DFT (r2SCAN) run on Si [Ia-3], at 4.5 GPa finished: lowest zone-center optical phonon frequency (negative if imaginary) = 171.8 1/cm
DFT (r2SCAN) run on ordered Ge0.25Si0.75O2 [C2] finished: lowest zone-center optical phonon frequency (negative if imaginary) = 60.91 1/cm
DFT-PBEsol run on Ga4 N3 P1 [P-43m], on the lattice of Al4N3P finished: lowest zone-center optical phonon frequency (negative if imaginary) = 146.0 1/cm
DFT-PBEsol run on 4H-ZnS [P6_3mc], -1.5% biaxial strain in the (0001) plane finished: lowest zone-center optical phonon frequency (negative if imaginary) = 47.68 1/cm